DFT results

Compound; System; Method; Remark; High-frequency dielectric constant perpendicular to the c axis; out-of-plane optical dielectric constant (parallel to c)
wurtzite ZnO doped with 50% Ca on the cation sites; stress-free, Zn₂₄Ca₂₄O₄₈ SQS supercell, one configuration; HSE; the same calculation in r2SCAN+rVV10 missed its lab check; 3.31; 3.32